crystal  functional  remark  energy of the segregated solute minus that at its most stable site in bulk Mo [eV]
Cl diffusion along the Σ3 (110) twist grain boundary in bcc Mo  r²SCAN  this method missed its lab check  -0.61